- bilayer of H-WSTe (Te-W-S from the bottom) on MoSe2 sliding from AbA BcB to AbA CaC stacking, sites lettered from the bottom, anions in capitals, strained to a common lattice: rev-vdW-DF2 (remark: not checked against measurements; sensitive to the choice of valence shells) interlayer adhesion energy in AbA CaC stacking 23.50 meV Å⁻², activation barrier Ea for lateral sliding from the AbA CaC stacking order 21.54 meV per unit cell, sliding energy barrier per unit area from AbA CaC stacking 2.256 meV Å⁻², sliding barrier (out of AbA BcB stacking) 11.71 meV per unit cell, peak shear stress between the layers on leaving the AbA CaC registry 557 MPa
- amorphous In-Ga mixed oxide with a molar In-to-Ga ratio of 1:5, O atom (bonded to 2 In and 1 Ga; to 2 In and 2 Ga without the defect; 2.89 Å from the defect) at interstitial H (charge +1; as a hydroxyl; nearest metals Ga at 2.4 Å, Ga at 2.5 Å, In at 2.7 Å, Ga at 2.8 Å and Ga at 3.0 Å): LAK on r2SCAN geometries (remark: such values missed their lab check; a learned potential made the glass) ¹⁷O NMR quadrupolar coupling parameter C_Q 3.77 MHz
- amorphous SiO2 with 4.1 Si-CH3 groups/nm², C atom (in a molecule with no bond to the surface; bonded to N and 2 C; C-N 1.36 Å, C-C 1.39 to 1.41 Å) of intact adsorbed benzotriazole, coverage 0.69 per nm²: PBEsol ΔSCF on r2SCAN+rVV10 geometries (remark: not checked against measurements; one small patch, and a learned potential made the glass) core-level C 1s binding-energy shift (relative to C bonded to N and 2 C in gaseous benzotriazole, 1.36, 1.39 and 1.41 Å from its heavy neighbours) -1.37 eV
- 4H-SiC (#186), B–O complex (B(Si)–O(i)), 4H polytype, charge 0, spin 1/2, on the hexagonal site of Si, about C1 symmetry, nucleus: C with 3 Si at 1.82 to 1.86 Å, with the most spin: HSE06 smallest-magnitude principal value of the ¹³C hyperfine tensor 26.0 MHz, intermediate-magnitude principal value of the ¹³C hyperfine tensor 26.4 MHz, largest-magnitude principal component of the carbon-13 HFC tensor 216 MHz, core-polarization contribution to the ¹³C isotropic hyperfine coupling constant -73.0 MHz
- Cu(100) under 3% of biaxial compression: RPBE E_vac − EF 4.4 eV
- gas-phase reaction HN(CH3)2 + cyclo[OSiH2OSiH2OSiH2] → CH3N(CH3)SiH2OSiH2OSiH2OH, second reactant: a molecular model of a siloxane ring of three Si; surface modeled: silica: ωB97M-V//ωB97X-D3(BJ) (remark: not checked against measurements) enthalpy change of the reaction at 298 K 12.8 kJ mol⁻¹, ΔG_rxn (100 °C, 1 bar) 66.2 kJ mol⁻¹, ΔG_rxn (200 °C, 1 bar) 81.0 kJ mol⁻¹, ΔG_rxn (300 °C, 1 bar) 95.6 kJ mol⁻¹, ΔG_rxn (400 °C, 1 bar) 110.0 kJ mol⁻¹
- gas-phase ion-pair formation e⁻ + Se(NEtMe)(OH) → Se(OH)⁻ + NEtMe⁺ (rearranged) + e⁻: r2SCAN-D4//ωB97X-D3(BJ) (remark: not checked against measurements) minimum energy thermochemically required for the reaction at 0 K 5.74 eV
- a-InGaZnO4 model prepared by cooling at 3 K/ps, O atom (bonded to 3 In and 1 Zn; 2.64 Å from the defect) at an O vacancy (charge +2; the missing O was bonded to 2 In and 1 Ga; nearest metals In at 2.5 Å, In at 2.6 Å, Ga at 2.6 Å, Ga at 3.2 Å and Zn at 3.2 Å): r²SCAN (remark: not checked against measurements; a learned potential made the glass; without the cell's charged background, about 0.2 eV higher per unit of positive charge; with the core hole its sign may differ) initial-state ΔBE(O 1s) vs. the O mean in the defect-free film -0.01 eV, initial-state ΔBE(O 1s) vs. the same atom without the defect 0.28 eV
- the reaction C2* → 2 C* on Ru(0001) precovered with 11.8 F per nm², 1.02 nm² cell: harmonic transition-state theory on optB88-vdW//rev-vdW-DF2 (remark: the same calculation in rev-vdW-DF2 missed its lab check on clean surfaces' barriers; the layer rearranges into a higher form than its reference, and a lower one may exist; the barrier may be too high, as the path starts above the reactants' lowest state) log10 of the forward rate constant in s⁻¹ at 200 °C -6.4, log10 of the forward rate constant in s⁻¹ at 300 °C -3.0, log10 of the forward rate constant in s⁻¹ at 400 °C -0.6
- H out-diffusion at the Rh(111) surface, the most weakly bound atom of an adsorbed layer of 14.2 H atoms/nm² (8 per cell), with the others left on the surface, from its most stable site up to 2.15 Å deep to that on the surface, no tunneling: rev-vdW-DF2 + harmonic transition-state theory (remark: not checked against measurements) log₁₀[k(200 °C)/s⁻¹] 10.4, log₁₀[k(300 °C)/s⁻¹] 10.9, log₁₀[k(400 °C)/s⁻¹] 11.2
- HfO2 (#29), vacancy–vacancy complex (VO–VO), in its lowest form at each charge: DD-r2SCAN (remark: not checked against measurements) relaxation volume of the defect with charge -4, electron chemical potential at the VBM 6.0 Å3, relaxation volume at charge -4, Fermi level at the bottom of the conduction band -1.2 Å3, strain derivative of the defect formation energy, dE_f/dε, for biaxial tension in the (001) plane, q = -4, EF at the VBM -19 meV/%, first derivative of the defect formation energy with respect to tensile strain, [100] uniaxial stress, q = -4, Fermi level pinned at the top of the valence band 122 meV/%
- zinc-blende GaP (F-43m), Cl on P's site: r2SCAN with HSE06 band edges (remark: a charge may not be stable) ε(+2/+1) − Ev 1.48 eV, Ec − ε(+2/+1) 0.78 eV, ε(+1/0) − Ev 1.52 eV, Ec − ε(+1/0) 0.74 eV, ε(0/−1) − Ev 2.17 eV, Ec − ε(0/−1) 0.09 eV
- Ti(HBr)(NH)(ads) on TiN(100) with N/Ti termination: r2SCAN+rVV10//rev-vdW-DF2 (remark: the same calculation in rev-vdW-DF2 missed its lab check) formation energy w.r.t. Ti(s) + HBr(g) + NH3(g) + H2(g) -0.04 eV
- polar orthorhombic (Pca21) Hf0.5Zr0.5O2 with Y on 6.25% of the cation sites and compensating vacancies on 1.56% of the O sites, clamped to the polar phase's (111) plane at +1% biaxial strain, in its own lowest orientation, one quasi-random Hf15Zr15Y2O63 cell: r2SCAN+rVV10 average Bader charge of Y 2.24 e, average Bader charge of Hf 2.73 e, average Bader charge of Zr 2.69 e, average Bader charge of O -1.36 e
- Ge (Fd-3m), under a constant hydrostatic pressure of 4 GPa, in tension along [111], other stresses relaxed, stress and strain counted from the hydrostatic state: r²SCAN volume strain εV in tension at ε = 1% 0.6 %, volume strain εV in tension at ε = 2.5% 1.6 %, volume strain εV in tension at ε = 5% 3.4 %, volume strain εV in tension at ε = 7.5% 5.3 %, volume strain εV in tension at ε = 10% 7.2 %, volume strain εV in tension at ε = 12.5% 9.1 %
- GaN (P63mc), ordered alloy with Sc on 1 of 2 Ga sites, wurtzite structure, neutral GaScN2 cell of symmetry P3m1, Sc fills whole (0001) planes, in shear on (10-10) along [-12-10], other stresses relaxed: r²SCAN strain energy at 1.4% shear strain 0.6 meV/atom, strain energy at 3.5% shear strain 3.6 meV/atom, strain energy at 7% shear strain 13.9 meV/atom, strain energy at 10.5% shear strain 30.1 meV/atom, strain energy at 14% shear strain 50.4 meV/atom, strain energy at 17.5% shear strain 73.1 meV/atom
- GaAs (#216), missing arsenic atom at the gallium-terminated core of the 30° Shockley partial, Burgers vector 1/6⟨112⟩, line along ⟨110⟩, glide plane (111), core structure: glide set, with its core atoms paired along the line, one defect per 16.0 Å of line: r²SCAN (remark: this method missed its lab check in Si; includes the potential of a charged line, which depends on the cell) Eb to the dislocation (q = +1, Eb > 0 attractive) 1.11 eV, Eb to the dislocation (q = -1, Eb > 0 attractive) 1.12 eV
- a-Al2O3 with a surface OH coverage of 7.2 per nm², reaction Si3H8 → SiH(SiH3)2* + H*, 1.11 nm² cell: optB88-vdW//r2SCAN+rVV10 (remark: r2SCAN+rVV10 missed its lab check on barriers; a higher saddle may lie on the way; includes a surface proton's move; one patch of a glass that a learned potential made; the slab has a lower form) activation energy from the adsorbed state 1.57 eV
- aqueous cleavage of the Si-O bond of SiH2(SiH3)-OH (a cluster model of silicon) by F⁻, 3 further explicit waters, etchant at 1 mol/L, associative path: DLPNO-CCSD(T)/CBS//B3LYP-D4 plus ωB97M-V/SMD solvation (remark: this method missed its lab check) relative Gibbs energy of the pre-reactive complex (25 °C, separated reactants as zero) 22.1 kJ mol⁻¹, free energy of the adduct intermediate relative to the isolated reactants at 25 °C 37.3 kJ mol⁻¹, relative Gibbs energy of the post-reaction complex (25 °C, separated reactants as zero) 38.8 kJ mol⁻¹
- bond scission of adsorbed AlH2Br that gives AlH2* and Br* on molybdenum (110): r2SCAN+rVV10//rev-vdW-DF2 (remark: the same calculation in rev-vdW-DF2 missed its lab check; only an estimate, as no saddle converged) transition-state energy relative to the adsorbed reactant 0.16 eV, TS energy vs. gas-phase reactant -3.33 eV
- gas-phase reaction Hf(NEtMe)(OMe)3 → Hf(OMe)3 + NEtMe: a collision-limit estimate on PBE0-D3(BJ) (remark: not checked against measurements) log10 of an upper bound on the high-pressure rate constant in s⁻¹ at 200 °C -18.4, log10 of an upper bound on the high-pressure rate constant in s⁻¹ at 300 °C -11.5, log10 of an upper bound on the high-pressure rate constant in s⁻¹ at 400 °C -6.6
- gaseous SeCl(NHtBu): PBE0-D3(BJ) magnitude of the dipole moment 3.19 D, E_HOMO -6.53 eV, calculated ε_LUMO − ε_HOMO 4.87 eV, ZPE 367.8 kJ mol⁻¹, standard molar entropy at 298 K 409 J/(mol K), calculated harmonic wavenumber of the strongest IR absorption band 584 1/cm
- NO adsorbed on Si(100)-(2×1), with one Cl on each dimer atom, coverage 0.85 per nm², intact: r2SCAN+rVV10 (remark: the gap nearly closes, so it's sensitive to the cell and method; at best metastable, as a reacted form is lower in r2SCAN+rVV10) surface deformation energy 0.00 eV, adsorbate contribution to the deformation energy 0.00 eV, adsorbate-surface interaction energy relative to the deformed fragments -0.11 eV, adsorption energy contribution from nonlocal vdW correlation -0.07 eV, change in vibrational zero-point energy (ZPE) due to adsorption 0.01 eV, highest adsorbate harmonic frequency 1926 1/cm
- decomposition of adsorbed SiBr2I to adsorbed SiBrI and adsorbed Br on silicon-terminated HfSi(210) (indexed with b < c < a): rev-vdW-DF2 (remark: this method missed its lab check) transition-state energy relative to the adsorbed reactant 0.07 eV
- aqueous conversion of [Y(HO2)2(H2O)5]⁺ (distorted tricapped trigonal prismatic, singlet, ligand bound by 2 O and 2 OH, protonated at coordinated O ×2) to [Y(HO2)2(H2O)4]⁺ (dodecahedral, singlet, ligand bound by 2 O and 2 OH, protonated at coordinated O ×2), balanced by liquid water; ligand, in any protonation state: peroxide: r2SCAN-D4/SMD//B3LYP-D4 with no outer waters (remark: not checked against measurements) change in standard Gibbs free energy at 25 °C -10.3 kJ mol⁻¹
- CH3CC(ads) → CH3C(ads) + C(ads) on Si-terminated Mo3Si(110): rev-vdW-DF2 (remark: this method missed its lab check) transition-state energy relative to the adsorbed reactant 1.57 eV
- the gas-phase dissociative ionization e⁻ + CuH(vtms) → CuH⁺ + SiMe3(vinyl) + 2 e⁻, vtms: vinyltrimethylsilane: r2SCAN-D4//ωB97X-D3(BJ) (remark: not checked against measurements) minimum energy thermochemically required for the reaction at 0 K 10.99 eV
- bond scission in adsorbed AlH3(N(CH3)3) yielding the adsorbates AlH3 and N(CH3)3 on the Co(0001) facet: harmonic transition-state theory on RPBE//rev-vdW-DF2 (remark: it probably has a faster way to split; no saddle, and the path may rise further) log10 of the forward rate constant in s⁻¹ at 200 °C 0.3, log10 of the forward rate constant in s⁻¹ at 300 °C 2.6, log10 of the forward rate constant in s⁻¹ at 400 °C 4.2, common logarithm of the rate constant of the back reaction in s⁻¹ per site, at 300 °C and unit coverages 13.1, log10 of the reactive uptake coefficient per gas-surface collision at T = 300 °C -0.4
- a-InGaZnO (In:Ga:Zn = 3:1:1), O atom (bonded to 2 In and 1 Ga at 1.81 to 2.14 Å), defect-free, quenched sample 2: HSE06 on r2SCAN geometries (remark: such values missed their lab check; a learned potential made the glass) ¹⁷O NMR quadrupolar coupling parameter C_Q 3.55 MHz
- Zr-doped β-Ga2O3 (C2/m, 2.5% of Ga sites substituted, 9.5×10²⁰ cm⁻³), periodic array of neutral dopants, site beside 6 O, at the undoped r2SCAN lattice, no spin-orbit coupling: TASK on r2SCAN geometries (remark: the same calculation in HSE06 missed its lab check) optical (conductivity) effective mass of electrons in the a direction (undoped host, RBA, same carrier density) 0.456 m0, electron optical effective mass along b from the rigid bands of the pristine host at equal carrier density 0.433 m0, conductivity effective mass normal to a and b for the undoped host with rigid bands filled to the same electron concentration 0.427 m0
- gaseous NiS, name: nickel monosulfide: binary-encounter-Bethe (BEB) theory on Hartree-Fock orbitals with an ωB97M-V threshold (remark: not checked against measurements; Hartree-Fock's electronic state may differ from DFT's) maximum total electron ionization cross section σ_max 6.55 Å², electron ionization (EI) cross-section peak energy 65 eV
- perovskite SrTiO3 with 1 Zn for Ti and 2 La for Sr in 8 formula units, lowest arrangement found, stress-free, space group P1, pseudocubic axes a ≤ b ≤ c, single domain at 0 K and fixed strain: r2SCAN+rVV10 with PBEsol's Born charges and ε∞ (remark: this method missed its lab check; the cell is polar, so this may be a frozen ferroelectric's response; omits the quantum motion that keeps real SrTiO3 non-polar) lowest principal static dielectric constant 104, median eigenvalue of the static permittivity tensor εs 136, maximum static dielectric eigenvalue ε_max 205